Computed values

1. SiOH on tetragonal MoSi2(112) with Si termination: RPBE//rev-vdW-DF2 (remark: the same calculation in rev-vdW-DF2 missed its lab check; the surface itself rearranges) formation energy referenced to gas-phase H2O, SiH4 and H2 -0.48 eV